{"compound": "Cu3SbTe4", "space_group": "Pm-3m", "method": "DFT (PBEsol)", "remark": "doubtful", "near-Fermi-level density of states (DOS, window half-width ≈ 0.2 eV) [states/eV per atom]": 0.561}